DFT results

Formula  Symmetry  Method  Calculated E_gap [eV]
Rb5As2Br2  Cmce  HSE06 hybrid DFT  0.6
UNiCsS3  #63  r2SCAN+rVV10  0.0